When an In atom (bonded to 5 O and 1 H; to 6 O without the defect; 2.15 Å from the defect) at an O vacancy holding one H (charge +1; as H on metal; the missing O was bonded to 1 In and 2 Ga; nearest metals Ga at 1.7 Å, In at 2.2 Å, Ga at 2.5 Å, Zn at 3.0 Å and Ga at 3.5 Å) in low-density amorphous InGaZnO4 (5.53 g/cm³) is calculated with HSE06 on r²SCAN geometries (remark: such values missed their lab check, which had only other elements; a learned potential made the glass), the quadrupole coupling C_Q of ¹¹⁵In is 232 MHz.